| Compound | System | Functional | Wiberg bond index of the Si–C bond to the leaving group | Central Si atomic charge (IAO) [e] | Intrinsic atomic orbital (IAO) charge of the departing carbon [e] | Wiberg bond index of the forming Si–F bond |
|---|---|---|---|---|---|---|
| first transition state in the aqueous cleavage of the Si-C bond of SiF3-CH2OH (a cluster model of a low-k film, as made or after a plasma) by HF | 3 further explicit waters, etchant at 1 mol/L, associative path; at this point: Si-F forms and 2 H transfers | ωB97M-V/SMD//B3LYP-D4 | 0.81 | 1.97 | -0.48 | 0.12 |